{"formula": "L12 Ni₃Ge", "sg": "Pm3̄m", "case": "+0.8% strain applied along the [111] axis", "xc": "r2SCAN", "lowest zone-center optical phonon frequency (negative if imaginary) [cm⁻¹]": 164.9}
{"formula": "Rh₅Sb₃", "sg": "Cmmm", "xc": "HISS", "computed E_g [eV]": 0.00}
{"formula": "BiCaPb₂Br₂Cl", "sg": "P4/mmm", "xc": "r2SCAN", "computed E_g [eV]": 0.00}
{"formula": "RuWNbTa", "sg": "P4mm", "xc": "PBEsol", "remark": "without LO-TO splitting", "top zone-centre optical mode [cm⁻¹]": 242}
{"formula": "Al₂Si₂S₃O₃", "sg": "P1", "xc": "r2SCAN", "E_form [eV per atom]": -1.81}
{"formula": "Zn2Cu3Ge", "sg": "R-3m", "xc": "PBEsol", "remark": "without LO-TO splitting", "top zone-centre optical mode [cm⁻¹]": 367}
{"formula": "PbFe₂Sr₃O₉", "sg": "P3̄m1", "xc": "r²SCAN+rVV10", "mean atomic volume [A^3/atom]": 12.3}
{"formula": "TeSe2", "sg": "C2/m", "case": "-4.5% biaxial strain in the (100) plane", "xc": "rev-vdW-DF2", "computed E_g [eV]": 0.36}